Calculated properties

HSE predicts that MgCd3O4 [Pmmm] (+3% biaxial strain in the (001) plane) (remark: doubtful: two programs disagree under PBEsol) has an energy relative to the unstrained cell of 15.61 meV/atom.
SCAN gives tetragonal Ba3In2O6 [No. 139] ((001) biaxial strain, ε = -0.8%) an energy relative to the unstrained cell of 1.974 meV/atom and a mean in-plane stress, positive in tension of -1.885 GPa.